Simulation summary

## CH2OH(ads) on Ir(211) (1.6 CH3C5H4/nm² preadsorbed), surface cell area 1.82 nm²
rev-vdW-DF2 results
shortest bond from adsorbate C to surface Ir: 2.06 Å
shortest bond from adsorbate O to surface Ir: 2.26 Å
C-H bond length within the adsorbate: 1.10 Å
C-O bond length within the adsorbate: 1.50 Å
O-H bond length within the adsorbate: 0.98 Å